LiInP2O7 in P21 by DFT-r2SCAN => mass-specific isochoric heat capacity at 298 K 0.601 J/g·K